gaseous Mo(CO)4(py)⁻, doublet, anion of: tetracarbonyl(pyridine)molybdenum; ωB97X-D3(BJ); largest ∠C–Mo–N 173 degrees